Computed values

Within HSE06-D3//r²SCAN+rVV10, GaMe3 adsorbed on Si(100)-(2×1), with one H on each dimer atom (coverage 0.85 per nm², reacted: split into GaC2H6 (on Si) and CH3 (on Si), 1 Ga-C bond opened) (remark: not checked against measurements; other products may be lower) is found to have an adsorption energy of the reacted state relative to the gas-phase molecule (negative if exothermic) of -0.76 eV.
HNEtMe adsorbed on α-quartz SiO2(0001) with 9.7 geminal silanols per nm² (coverage 0.70 per nm², reacted: C3H10N (with H from the surface, unbound)) was studied in HSE06-D3//r²SCAN+rVV10 (remark: the same calculation in r2SCAN+rVV10 missed its lab check; other products may be lower), where its adsorption energy of the reacted state relative to the gas-phase molecule (negative if exothermic) equals -0.90 eV.